Simulation summary

* one Sc atom on free-standing monolayer 1T-HfSe2 with one Se vacancy in the upper face, where it lands from above: r2SCAN+rVV10 (remark: the spin state depends on the k-mesh) Hirshfeld moment of Sc 0.56 μB, net spin moment 1 μB